Within DD-PBE0 on HSE06 geometries, the point defect Co(Ga) in IGZO (InGaZnO4) (P2/m) (Ga and Zn ordered in rows, charge +1, spin 3/2, about Cs symmetry, nucleus: In with 6 O at 2.15 to 2.31 Å, 3.68 Å from the atom with the most spin) (remark: the ground state is unsure; the isotropic part lacks core polarization) is found to have a ¹¹⁵In isotropic hyperfine constant of 5.71 MHz and a ¹¹⁵In anisotropic HF coupling A_aniso (A∥ = A_iso + 2A_aniso) of 0.24 MHz. Within DD-PBE0 on HSE06 geometries, the point defect N(i) in c-indium oxide (charge +1, spin 1, about C1 symmetry, nucleus: In with 6 O at 2.07 to 2.25 Å, 2.94 Å from the atom with the most spin) (remark: the isotropic part lacks core polarization) is found to have a ¹¹⁵In isotropic hyperfine constant of 25.2 MHz and a ¹¹⁵In anisotropic HF coupling A_aniso (A∥ = A_iso + 2A_aniso) of 5.71 MHz.